Simulation summary

crystal & case & functional & shortest distance from the molecule's O to the surface's Ti [Å] & height of the precursor's Ru above the undisturbed layer's top heavy atom [Å] & net Bader charge of the adsorbed molecule [e] \\
\hline
TiN(100) (clean surface) & tricarbonyl(2,3-dimethylbutadiene)ruthenium adsorbed on a full inhibitor layer of acetic acid (bound by AcOH → C2H3O2* + ½ H2; 5.6 per nm²), less one molecule per cell,, lateral cell area: 1.78 nm² & r²SCAN+rVV10 & 2.27 & 1.0 & -0.04 \\